Simulation summary

With optB86b-vdW on r²SCAN geometries, we obtain for Mg on Pd's site in Pd2Si (P-62m) (the lowest of the inequivalent sites) (remark: not checked against measurements) a dissolution energy of Mg with elemental bulk Mg and Pd as reference states of 0.04 eV.

With HISS, we obtain for a near-interfacial V_Si center in a Si₄O₅N₂-on-Si(001) stack (in Si, 2.1 Å from interface 1, site coordinated by 4 Si, E_F at the Si VBM, chemical potential referenced to Si) (remark: one site in one model; a nearby site is lower; a lower state of another sort isn't counted; a broken-symmetry spin state; not checked against measurements) a formation energy, charge state 0 of 3.97 eV.

Calculations on [TiCl₄(H₂O)₂](aq) + e⁻ ⇌ [TiCl₄(H₂O)₂]⁻(aq) with LC-ωPBE-D3(BJ)/SMD//B3LYP-D4 with no outer waters and a literature proton hydration energy (remark: the same calculation in ωB97M-V/SMD missed its lab check; the method's mean absolute error on like measurements is 0.44 V) yield a standard electrode potential relative to the standard hydrogen electrode (SHE) of 0.75 V.

With harmonic transition-state theory on optB88-vdW//rev-vdW-DF2, we obtain for the reaction Si2H6* → 2 SiH3* on Si-terminated tetragonal WSi2(112) precovered with 4.0 N(CH3)2 per nm² (A = 1.24 nm²) (remark: the same calculation in rev-vdW-DF2 missed its lab check on clean surfaces' barriers; DFT didn't follow the whole path) a log₁₀ of the forward rate constant k_f (s⁻¹) at 200 °C of -3.7, a log₁₀ of the forward rate constant k_f (s⁻¹) at 300 °C of -1.2, a log₁₀ of the forward rate constant k_f (s⁻¹) at 400 °C of 0.5, a 300 °C reverse rate constant per site at unit coverages, log10(k/s⁻¹) of -4.7 and a log10 of the unblocked reaction probability per gas-surface encounter at 300 °C (no blocking by the layer) of -12.8.

With RPBE//rev-vdW-DF2, we obtain for SiHBr₂* → SiBr₂* + H* on Si-terminated HfSi(210) (b < c < a) (remark: not checked against measurements) a reaction energy E_rxn, non-interacting separate adsorbates of 0.25 eV.

Calculations on a Mn-for-Ta substitution (Mn_Ta) in Ta₂AlC (tantalum aluminum carbide) (P6₃/mmc) with PBEsol on r²SCAN geometries (remark: not checked against measurements) yield a dissolution energy of Mn with elemental bulk Mn and Ta as reference states of 1.53 eV.

With HSE06 (partly with r²SCAN force constants) + T-matrix and Boltzmann transport, we obtain for a P-for-O substitution (P_O) in monoclinic hafnium dioxide (P2₁/c) (O site with CN = 3, charge q = -1, P off-site in the optimized geometry, carrier scattering excluded, defect conc. 1E20/cm³) (remark: the same calculation in r2SCAN missed its lab check on dopants that give free carriers; the defect's scattering is probably a little low; the host's anharmonic force constants fit less well than usual) an average phonon-defect scattering rate at 1.5 THz of 5.9 ns⁻¹, an average phonon-defect scattering rate at 2 THz of 37 ns⁻¹, an average phonon-defect scattering rate at 3 THz of 86 ns⁻¹, an average phonon-defect scattering rate at 4 THz of 83 ns⁻¹, an average phonon-defect scattering rate at 6 THz of 130 ns⁻¹ and an average phonon-defect scattering rate at 8 THz of 140 ns⁻¹.

Calculations on a Mo interstitial defect (Moᵢ) in ordered In₀.₅Al₀.₅P (P4̄m2) with HSE (remark: a lower state may be missing; this method missed its lab check) yield a lowest stable charge state q of 0.00 e.